Simulation summary

r²SCAN run on ruthenium silicide (RuSi3) (space group P-1) finished: mean atomic volume = 16 Å^3/atom